- beta-TiBa2O4: r2SCAN formation energy -3.3 eV/atom [expt.: formation enthalpy = -2243 kJ/mol (298 K)]
- orthorhombic Ga2TiO5 (gallium titanium oxide) (Pnma): HSE06 calculated band gap 3.0 eV
- Na3LiSi3B9 (R-3m): r2SCAN bulk modulus 79 GPa
- trigonal ZnSnN2 (zinc tin nitride) (P3m1): HSE06 formation energy 0.2 eV/atom
- monoclinic Ga3IrO6 (gallium iridium oxide) (P21/m): HSE06 calculated least direct gap 2.11 eV
- hexagonal Ru14B9 (ruthenium boride) (P63/mmc): r2SCAN density 10.08 g/cm³, energy above competing phases 29 meV/atom, cohesive energy 6.50 eV/atom, states at Fermi level 0.34 per eV per atom
- orthorhombic BaHfAlP3 (barium hafnium aluminum phosphide) (Cmcm): r²SCANh volume 23 Å³/atom
- CeTh2C6 (C2/c): r2SCAN shear modulus 47 GPa, Young's modulus 122 GPa
- trigonal TiCoRu2Al2 intermetallic (P3m1): r2SCAN (remark: the magnetic order is undecided) largest atomic moment 0.42 μB, magnetisation 0.02 T, size of the spin polarisation at Fermi level 9 %, lead of parallel spins over the best other order 3 meV per magnetic atom
- monoclinic RbTi3N4 (rubidium titanium nitride) (P21/c): r2SCAN magnetic moment 0.0 μB/atom
- orthorhombic Cu2NiSi (copper nickel silicide) (Cmce), (1 1 0) slab, nonmagnetic calculation: r2SCAN surface energy 1.6 J/m2
- cubic LiZr3Zn2N (lithium zirconium zinc nitride) (Fd-3m): r2SCAN shear modulus 68 GPa, Young's modulus 171 GPa
- ThCo5P3H (Cmcm): r2SCAN formation energy -0.6 eV/atom
- orthorhombic Sr2Sn intermetallic (Pnma): HSE06 calculated least direct gap 0.54 eV, calculated band gap with spin-orbit coupling 0.51 eV
- zeta-V2O5 (C2/m): r²SCAN+D4 mean surface energy of the equilibrium shape 0.30 J/m², share of the equilibrium shape on its main form of face 45 %, flatness of the equilibrium shape 2.03, elongation of the equilibrium shape 1.15, sphericity of the equilibrium shape 0.79, formation energy of a 5 nm particle -2.412 eV per atom
- tetragonal BaCu6Al5 intermetallic (I-42d): r2SCAN volume 16 Å³/atom